Zr3Ti2Ag (space group P4/mmm), (110) surface, 8.7 Å film; HSE06; vacuum work function: 3.91 eV
NiAu2Zn (space group P4mm), (110) surface, 4.0 Å film; SG4; vacuum work function: 4.81 eV
(112̄0) rhombohedral Sc₂SbS surface (space group R3m, no. 160), d_slab = 3.7 Å; r²SCAN+SOC; vacuum work function: 3.98 eV
Y2ScRh3, (010) film, about 14 Å thick ({110} on the underlying cubic axes), with Ir for the outermost Rh; BEEF-vdW; vacuum work function: 3.62 eV
(100) tetragonal TiIrAl₂ surface (space group I4̄m2, no. 119), d_slab = 7.8 Å; vdW-DF-cx; vacuum work function: 4.04 eV
HfTiV₂O₈, (100) film, roughly 10 angstroms thick, using the ordered phase's crystallographic axes, outermost oxygen atoms replaced by sulfur; PBEsol; vacuum work function: 6.09 eV
(010) orthorhombic LaScC surface (space group Pmmn, no. 59), d_slab = 9.2 Å; PBEsol; vacuum work function: 2.75 eV
(110) cubic MnNi₂Zn surface (space group Fm3̄m, no. 225), d_slab = 4.0 Å; r2SCAN; vacuum work function: 4.23 eV
MgY₂Se₃, (001) film, roughly 9 angstroms thick, using the ordered phase's crystallographic axes, outermost yttrium atoms replaced by scandium; PBEsol+U; vacuum work function: 2.52 eV
(100) tetragonal Hf₂RuGe₂ surface (space group P4/mbm, no. 127), d_slab = 12.8 Å; HSE06; vacuum work function: 4.14 eV
SnAsSe3 (space group P63mc), sheet, 3 layers; r²SCAN+D3(BJ); vacuum work function: 5.12 eV
CaNiSi₂, (11-20) film, roughly 8 angstroms thick, using the ordered phase's crystallographic axes, outermost calcium atoms replaced by strontium; HSE03+SOC; vacuum work function: 3.39 eV
(001) orthorhombic Zr₂CuSi₄ surface (space group Cmcm, no. 63), d_slab = 5.5 Å; PBEsol; vacuum work function: 4.34 eV
(110) tetragonal Ti₂MnIn surface (space group P4/mmm, no. 123), d_slab = 8.5 Å; LDA; vacuum work function: 4.63 eV
YPd2Ga, (100) film, about 7 Å thick; LDA; vacuum work function: 4.64 eV
(110) orthorhombic Sr₂PdCuAs₄ surface (space group Amm2, no. 38), d_slab = 7.9 Å; vdW-DF-cx; vacuum work function: 3.54 eV